{"compound": "NbAsO₄", "space_group": "P2₁/c", "method": "r²SCAN+rVV10", "magnetic moment per atom [μB/atom]": 0.00}
{"compound": "Mg₂CdTe₃", "space_group": "Cmc2₁", "method": "r²SCAN+rVV10", "magnetic moment per atom [μB/atom]": 0.00}
{"compound": "Sc₆TeO₁₂", "space_group": "R3̄", "method": "HSEsol", "magnetic moment per atom [μB/atom]": 0.00}
{"compound": "Na₆TiO₄(O₂)₂", "space_group": "P2₁/m", "method": "DFT-r2SCAN", "remark": "the magnetic order is undecided", "magnetic moment per atom [μB/atom]": 0.13}
{"compound": "RaWS4", "space_group": "I41/acd", "method": "DFT-r2SCAN", "magnetic moment per atom [μB/atom]": 0.00}
{"compound": "BaTi₂Tc₃", "space_group": "P4/nmm", "method": "DFT-r2SCAN", "magnetic moment per atom [μB/atom]": 0.00}
{"compound": "CuInSeS", "space_group": "I2₁2₁2₁", "method": "DFT-HSE06", "magnetic moment per atom [μB/atom]": 0.00}
{"compound": "RbAc₆P₅Te₂", "space_group": "P6₃/mmc", "method": "DFT-HSE06", "magnetic moment per atom [μB/atom]": 0.00}